Simulation summary

Y4Sb3Bi in P2/c; DFT-LDA (remark: doubtful: it includes the strain energy of another functional's geometry); energy relative to the I4/mmm order -1.466 meV/atom
Hf2 Pd9 Pt3 Sc2 in Fmm2, No. 42; r2SCAN-L (remark: doubtful: it includes the strain energy of another functional's geometry); energy relative to the I4/mmm order 2.585 meV/atom
Au2 Cu1 in Cmcm, No. 63; optB88-vdW (remark: doubtful: it includes the strain energy of another functional's geometry); energy relative to the I4/mmm order 21.72 meV/atom
Ag1 Pt2 in Cmcm, No. 63; SevenNet-0 (machine-learned potential); energy relative to the I4/mmm order 6.461 meV/atom
Al1 Au4 Ga1 Y6 in Cmmm, No. 65; HISS (remark: doubtful: it includes the strain energy of another functional's geometry); energy relative to the I4/mmm order -2.314 meV/atom
Bi1 Br1 Ca4 Te2 in Cmme, No. 67; MS2 (remark: doubtful: it includes the strain energy of another functional's geometry); energy relative to the I4/mmm order 16.11 meV/atom
Ag1 Cd1 Y10 in Cmmm, No. 65; PET-MAD-S 1.6 (machine-learned potential); energy relative to the I4/mmm order 0.113 meV/atom
MoRu4Al3 in Cmmm, Cmmm order with 33% unlike pairs; RPA@r2SCAN; energy relative to the I4/mmm order 9.996 meV/atom
Ir2 Ni1 in Cmcm, No. 63; r2SCAN meta-GGA (remark: doubtful: it includes the strain energy of another functional's geometry); energy relative to the I4/mmm order -9.423 meV/atom
Cd3 Se4 Sn1 in P2/c, No. 13; OFR2 (remark: doubtful: it includes the strain energy of another functional's geometry); energy relative to the I4/mmm order -10.79 meV/atom
In4 Nb1 Rh6 Ti1 in Pmmm, No. 47; HSE06 hybrid DFT (remark: doubtful: it includes the strain energy of another functional's geometry); energy relative to the I4/mmm order 3.624 meV/atom
Ag1 Ti2 in Cmcm, No. 63; vdW-DF-cx (remark: doubtful: it includes the strain energy of another functional's geometry); energy relative to the I4/mmm order 148.0 meV/atom
Co2 Fe4 Mn1 Pd1 in P4_2/mmc, No. 131; HSE06 hybrid DFT (remark: doubtful: it includes the strain energy of another functional's geometry); energy relative to the I4/mmm order -7.600 meV/atom
Mo2 Nb1 W5 in P4_2/mmc, No. 131; HISS (remark: doubtful: it includes the strain energy of another functional's geometry); energy relative to the I4/mmm order -1.833 meV/atom
Ag1 Au1 Ba4 N2 Rh2 in P4/mmm, No. 123, P4/mmm-type order, 0% pairs of dissimilar atoms; PET-OMat-S (machine-learned potential); energy relative to the I4/mmm order -1.026 meV/atom
Sb1 Sc4 Te3 in Cmmm, No. 65; HSE06 hybrid DFT (remark: doubtful: it includes the strain energy of another functional's geometry); energy relative to the I4/mmm order 0.226 meV/atom
Cu1 Mo1 Ti6 in Pmmm, No. 47; HSE06 hybrid DFT (remark: doubtful: it includes the strain energy of another functional's geometry); energy relative to the I4/mmm order 6.538 meV/atom
Nb6MoPd in Cmmm; vdW-DF3-opt2 (remark: doubtful: it includes the strain energy of another functional's geometry); energy relative to the I4/mmm order -29.50 meV/atom